Computed values

| crystal | space group | system | measured | theory | remark | result |
|---|---|---|---|---|---|---|
| ordered RbSn0.5Ge0.5I3 | P4/mmm | - | - | PET-OMAD-S+D3(BJ) (machine-learned potential) | - | volume per atom 40 Å3/atom |
| BaTiO3 | Amm2 | - | BaTiO3 (phase not stated): band gap 3.41 eV (polycrystal, thermal gap extrapolated to 0 K from high-temperature redox enthalpies, high-temperature equilibrium conductivity) | GW (G0W0 from PBE) | - | calculated energy band gap 3.9 eV |
| NbWMo2S8 | Cm | at 3 GPa | - | LDA | doubtful | density of states N(E) averaged over approximately EF ± 0.4 eV 0.237 states/eV per atom |
| Ti2VMoN4 | Cm | +3.6% biaxial strain in the (010) plane, other dimensions held | - | GFN1-xTB (tight binding) | - | E_strained − E_unstrained 31.68 meV atom⁻¹; average in-plane normal stress (+ tensile, − compressive) 13.52 GPa |